Simulation summary

mBEEF run on IrCo3Al4 (P4/mmm, no. 123) finished: formation energy = -0.8 eV per atom